Q: What does DFT (r2SCAN) give for a Zn atom (bonded to 3 O and 2 H; to 4 O without the defect; 1.76 Å from the defect) at an O vacancy holding two H (charge 0; as two H on metals; the missing O was bonded to 4 Zn; nearest metals Zn at 1.9 Å, Zn at 2.0 Å, Zn at 2.1 Å, Zn at 2.1 Å and Zn at 3.7 Å) in a-InGaZnO (In:Ga:Zn = 1:1:4) (remark: such values missed their lab check; a learned potential made the glass; includes a lasting rearrangement of the glass)?
A: The nuclear quadrupole coupling constant C_Q of ⁶⁷Zn is 10.9 MHz and the EFG asymmetry parameter η is 0.87.

Q: What does LAK on r2SCAN geometries give for an O atom (neighbours Ga at 1.89 Å (which has 4 O), Zn at 1.95 Å (4 O), In at 2.18 Å (5 O), Zn at 2.21 Å (4 O); 2.48 Å from the defect) at an O vacancy holding one H (charge +1; as H on metal; the missing O was bonded to 1 Ga and 2 Zn; nearest metals Zn at 2.1 Å, Ga at 2.2 Å, Zn at 2.5 Å, Zn at 3.3 Å and Ga at 3.8 Å) in amorphous InGaZnO4 of low density (5.53 g/cm³) (remark: such values missed their lab check; a learned potential made the glass; includes a lasting rearrangement of the glass)?
A: The ¹⁷O NMR quadrupolar coupling parameter C_Q is 2.64 MHz and the EFG asymmetry parameter η is 0.79.

Task: estimate the r2SCAN+rVV10 result for clean NiSi(010) with adsorbed SiHCl$_{3}$, face indexed in Pnma with b the shortest axis (coverage 0.89 per nm², reacted: split into SiHCl2 (on Ni and Si) and Cl (on Si), 1 Si-Cl bond opened) (remark: not checked against measurements; the thin slab distorts; the surface is metastable, as it has a lower form; other products may be lower).
Answer: reactive adsorption energy E$_{ads}$ vs. gas-phase adsorbate (more negative = stronger binding) -2.07 eV

Q: What does ωB97M-V//ωB97X-D3(BJ) give for the gas-phase dissociation SeHMe⁻ (in loosely held pieces) → SeH + CH3⁻ (remark: not checked against measurements; the ion is at best metastable)?
A: The 0 K dissociation energy is 2.08 eV.

Task: estimate the harmonic transition-state theory on optB88-vdW//rev-vdW-DF2 result for the reaction cyclo[C(CC)CHCHC(CH2)CHCH]* → cyclo[C(CC)CHCHC(CH)CHCH]* + H* on Ru(0001) (remark: the same calculation in rev-vdW-DF2 missed its lab check on barriers).
Answer: log10 of the forward rate constant in s⁻¹ at 200 °C 6.5, log10 of the forward rate constant in s⁻¹ at 300 °C 7.6, log10 of the forward rate constant in s⁻¹ at 400 °C 8.4 and log10 of the reverse reaction rate per site in s⁻¹ at unit coverages and 300 °C 7.7

Task: estimate the DFT (LDA) result for ZrO$_{2}$ (Pca2₁) ((101) film, equibiaxial strain -3%, single domain, long axis labelled 1, polarization axis labelled 3 with its sense taken from the fluorite parent) (remark: not checked against measurements).
Answer: effective piezoelectric coefficient d$_{33}$,f of a clamped film along the film normal -6.61 pm/V

Task: estimate the LDA on PBEsol geometries result for randomly placed Si vacancies in MoSi2 (I4/mmm) (3.2 per 100 lattice sites, or 5% of the Si sites).
Answer: Fermi-level DOS per atom 0.45 states/(eV atom)

Task: estimate the DFT-PBEsol result for Sc-substituted wurtzite GaN (33.3% cation-site substitution) ((0001) epitaxial film, biaxial strain of 0%, alloy modelled by one Ga$_{32}$Sc$_{16}$N$_{48}$ SQS, spatially uniform P reversal passing through hexagonal BN-like layers) (remark: not checked against measurements).
Answer: polarization reversal barrier 300.1 meV per formula unit and ΔE between final and initial polarization states, E$_{final}$ − E$_{initial}$, with dopants kept on their original sites 0.5 meV per formula unit

Task: estimate the DFT (r2SCAN) result for F at the Σ5 (210)[001] symmetric tilt grain boundary in bcc Mo (one solute atom per 0.89 nm²) (remark: only its sign was checked against measurements).
Answer: change in ideal work of separation per segregant atom, Rice-Wang thermodynamic model, segregant at its most favourable site on either fracture surface (negative if embrittling) -3.27 eV and ΔW$_{sep}$ per unit area with the solute on its preferred fracture surface, at the most stable site -0.59 J/m^2

Q: What does DFT (r2SCAN) give for an O atom (bonded to 2 In and 2 Zn; 3.49 Å from the defect) at an O vacancy holding one H (charge +1; as H on metal; the missing O was bonded to 3 In and 1 Zn; nearest metals In at 2.1 Å, In at 2.2 Å, Zn at 2.4 Å, In at 2.8 Å and In at 3.4 Å) in a-InGaZnO (In:Ga:Zn = 10:1:1) (remark: such values missed their lab check; a learned potential made the glass)?
A: The ¹⁷O NMR quadrupolar coupling parameter C_Q is 1.91 MHz and the EFG asymmetry parameter η is 0.32.

Task: estimate the RPBE ΔSCF on r2SCAN+rVV10 geometries result for an F atom (bonded to Si; one of 2 alike) of intact adsorbed SiF2 on p(2×2)-O/Ir(111) (0.25 ML, fcc hollow) (coverage 0.98 × 10¹⁴ cm⁻²) (remark: its lab check passed, but had no case like this; a bond of the surface opens).
Answer: F 1s binding energy (referenced to the Fermi level, calibrated to one measured line) 684.79 eV

Task: estimate the transition-state theory on rev-vdW-DF2//r2SCAN+rVV10 result for the reaction N-H* + MoO2Br2 → N-MoO2Br* + HBr on amorphous Si3N4 with 4.3 NH2 and 4.3 NH per nm² (1.16 nm² cell, gas at 10 Pa) (remark: this method missed its lab check on sticking probabilities; its edge-sharing tetrahedra may be unusually reactive; one patch of a glass that a learned potential made; the slab has a lower form; with estimated vibrations).
Answer: log10 of the rate constant from the adsorbed state in s⁻¹ at 250 °C 8.3

Q: What does transition-state theory on HSE06-D3(BJ)//r2SCAN+rVV10 give for the reaction Ru(tmm)(CO)3 → Ru(tmm)(CO)2* + CO (Ru(tmm)(CO)3 = tricarbonyl(trimethylenemethane)ruthenium) at a full inhibitor layer of acetic acid (bound by AcOH + OH* → C2H3O2* + H2O; 3.9 per nm²) on amorphous Ta2O5 with 4.7 OH per nm² (1.27 nm² cell, gas at 10 Pa) (remark: not checked against measurements; an unconfirmed saddle; one patch of a glass that a learned potential made; the reference layer relaxed to a lower form; the slab has a lower form; with estimated vibrations)?
A: The Arrhenius activation energy for reaction from the adsorbed state (250 °C) is 1.75 eV, the log10 of the rate constant from the adsorbed state in s⁻¹ at 250 °C is -3.7, the common logarithm of the rate coefficient for the reverse process (per second) at 250 °C is 8.1 and the log10 of the fraction of impinging molecules that react at 250 °C is -13.7.

Q: What does r2SCAN+rVV10 give for a Cl atom (bonded to 3 Cu of the surface) of the adsorbed product of the step MoO2Cl2 → MoO2Cl* + Cl* on clean Cu(111) surface (coverage 1.14 × 10¹⁴ cm⁻²) (remark: the product may have lower forms)?
A: The shortest adsorbate–surface Cl–Cu distance is 2.35 angstrom, the Cl-Cu bond length to surface (max) is 2.36 angstrom and the height along the surface normal, measured from the adsorbate-free slab's topmost heavy atom is 1.9 angstrom.

Task: estimate the ωB97M-V//ωB97X-D3(BJ) result for gaseous Ga(NEtMe)2 (name: bis(ethylmethylamido)gallium).
Answer: N 2p contribution to the hole orbital after ionisation without geometry relaxation 31 %, Ga 4s contribution to the hole orbital after ionisation without geometry relaxation 27 %, Ga 4p contribution to the hole orbital after ionisation without geometry relaxation 23 %, H 1s contribution to the hole orbital after ionisation without geometry relaxation 7 %, C 2p contribution to the hole orbital after ionisation without geometry relaxation 5 % and share of the vertical-ionization hole orbital not accounted for by the isolated atoms' occupied shells 5 %

Task: estimate the DFT (LDA) result for polar orthorhombic (Pca21) ZrO$_{2}$ with Ba on 3.12% of the cation sites and compensating vacancies on 1.56% of the O sites ((001)-oriented film at -3% epitaxial strain, biaxial, one Zr$_{31}$BaO$_{63}$ special quasirandom structure, uniform switching through the Pbcm phase, oxygen ions passing through the cation planes) (remark: the same calculation in r2SCAN+rVV10 missed its lab check; real films switch at far lower fields).
Answer: E$_{c}$,int from the path's maximum slope, forward direction 19.4 MV/cm and E$_{c}$ (intrinsic, max. path slope, backward) 15.8 MV/cm